Simulation summary

Crystal; Symmetry; Case; observed; Method; Calculated energy band gap [eV]
MgCoZn12; C2/m; (100) surface, 10.4 Å film; -; HISS; 0.00
Sc2Nb2Fe2Si3Ge; Cm; -; -; PBEsol; 0.00
RhPdAs; -; (100) film, about 8 Å thick (on the ordered crystal's own axes); -; r2SCAN; 0.00
Ti4MoCo3; P4/mmm; (110)-oriented surface, 10.7-Å-thick slab; -; HSE12; 0.00
ZrMo2SiC4; P3m1; -; -; HSE06; 0.00
Sc2TaNbGe2; P-4m2; -; -; HSE06; 0.00
baddeleyite titanium dioxide; -; (010)-oriented surface, 9.7-Å-thick slab; bulk TiO2 (anatase, I41/amd): band gap = 3.2 eV; PBEsol; 1.99
Hf3RuPd2; P4/mmm; (110)-oriented surface, 9.0-Å-thick slab; -; PBEsol; 0.00
Al3PAs2; P63mc; (10-10) surface, 10.3 Å film; -; HSE06; 2.17
BaGaAl; P4/nmm; (100) surface, 6.7 Å film; -; N12-SX; 0.00
CuZn2P2O8; P-1; (001) surface, 18.4 Å film; -; PBEsol+DMFT; 3.42
Cu3Ag2Al4; Imm2; -; -; BEEF-vdW; 0.00
CaScTiPt2; I-4m2; (100)-oriented surface, 13.1-Å-thick slab; -; r2SCAN+SOC; 0.00
Mn2Ga2Si; P-3m1; -; -; PBEsol; 0.00
CsAc2F7; Cmmm; (100) surface, 3.9 Å film; -; HSE06; 6.92
YTi2Ru3; P4/mmm; -; -; MS-PBEl; 0.00